Simulation summary

amorphous HfO₂ with 6.7 OH per 100 Å² of surface, Hf(NO3)4 adsorbed on a full inhibitor layer of butanethiol (bound by BuSH + OH* → C4H9S* + H2O; 3.3 per nm²), less one molecule per cell,, 1.19 nm² cell / transition-state theory on rev-vdW-DF2//r2SCAN+rVV10 (remark: not checked against measurements; one patch of a glass that a learned potential made; with estimated vibrations) / Arrhenius activation energy of molecular desorption (250 °C): 1.37 eV / log10 of the rate constant of molecular desorption in s⁻¹ (150 °C): 3.0 / log10 of the rate constant of molecular desorption in s⁻¹ (250 °C): 6.2 / log10 of the rate constant of molecular desorption in s⁻¹ (350 °C): 8.3
TiN(111) surface with a full O monolayer at bulk-continuation N sites, one in three O present as O-H, tricarbonyl(trimethylenemethane)ruthenium adsorbed on a full inhibitor layer of 3-hexyne (bound by hexyne + H* → C6H11*; 3.1 per nm²), 1.62 nm² cell / r2SCAN+rVV10 / shortest distance from the molecule's O to an inhibitor's H: 2.62 Å / height of the precursor's Ru above the undisturbed layer's top heavy atom: 2.6 Å / net Bader charge of the adsorbed molecule: -0.02 e
amorphous SiO₂ with 4.1 OH per 100 Å² of surface, reaction O-H* + RuCpEt(CO)2 → O-Ru(C5H5)(CO)2* + C2H6 (RuCpEt(CO)2 = dicarbonyl(cyclopentadienyl)(ethyl)ruthenium) at a full inhibitor layer of acetic acid (bound by AcOH + OH* → C2H3O2* + H2O; 3.4 per nm²), 1.45 nm² cell / rev-vdW-DF2//r2SCAN+rVV10 (remark: not checked against measurements; a higher saddle may lie on the way; a spectator ligand has slipped on or left its metal; an unconfirmed saddle; one patch of a glass that a learned potential made; the slab has a lower form) / transition-state energy (relative to the separated reactants): 2.68 eV / activation barrier (from the adsorbed state): 3.33 eV / shift of the transition-state energy by the inhibitor (inhibited less uninhibited surface, each at its best site): 2.54 eV
bare Ru(0001), reaction HfCl4 → HfCl3* + Cl* at a full inhibitor layer of 1,2-ethanedithiol (bound by ethanedithiol → C2H5S2* + ½ H2; 3.2 per nm²), less one molecule per cell,, 1.57 nm² cell / r2SCAN+rVV10 (remark: not checked against measurements) / reaction energy (from the separated reactants to the adsorbed products): -3.06 eV